{"compound": "AgInS2", "space_group": "P3m1", "system": "(11-20) surface, 4.1 Å film", "method": "LDA", "ionization energy [eV]": 6.02}
{"compound": "Zn2NCl", "space_group": "P3m1, trigonal", "system": "two-dimensional structure, 3-layer slab", "method": "PBE+D3(BJ)", "remark": "doubtful", "work function [eV]": 3.21}
{"compound": "CaSi2 (calcium disilicide)", "system": "(11-20)-oriented film, approximately 12 Å thick, with Sr on the outermost Ca sites", "method": "PBEsol", "density of states within about 0.2 eV of the Fermi level [states/eV per atom]": 0.221}
{"compound": "AgCuAs2S2", "space_group": "Pmn21", "system": "(100) surface, 5.8 Å film", "method": "PBE", "surface energy [J/m²]": 0.27}
{"compound": "NiSi2 (nickel disilicide)", "space_group": "Fm-3m, cubic", "method": "PET-OMat-S (machine-learned potential)", "bulk modulus [GPa]": 142}
{"compound": "SrCaSi", "space_group": "Pnma", "system": "(001) surface, 4.5 Å film", "method": "PET-OMat-S (machine-learned potential)", "surface energy [J/m²]": 0.43}
{"compound": "ZrHfBr4Cl2", "space_group": "C2/m", "method": "r2SCAN", "density of states within about 0.4 eV of the Fermi level [states/eV per atom]": 0.247}
{"compound": "Cd2STe", "space_group": "R3m, rhombohedral", "system": "neutral Te-on-S antisite (site 1 of 2), 32-atom cell, μi = μi(pure element)", "method": "PET-MAD-S 1.6 (machine-learned potential)", "formation energy [eV]": 0.43}
{"compound": "fcc platinum", "system": "neutral O at an interstitial site, 27-atom cell, μi = μi(pure element)", "method": "PBEsol", "remark": "doubtful", "formation energy [eV]": 2.41}
{"compound": "InGaS2", "space_group": "R3m, rhombohedral", "system": "two-dimensional structure, 3-layer slab", "method": "LDA", "hole mass (harmonic mean over directions) [m_e]": 3.422}
{"compound": "WMo3S2Se6", "space_group": "Cm", "system": "neutral Se vacancy (site 5 of 6), 24-atom cell, from the pure elements", "method": "PBE+D3(BJ)", "formation energy [eV]": 3.14}
{"compound": "SnGeSi", "space_group": "P3m1, trigonal", "system": "neutral Si-site vacancy (next to 3 Ge and 1 Sn), 24 atoms per supercell", "method": "LDA", "density of states within about 0.4 eV of the Fermi level [states/eV per atom]": 0.236}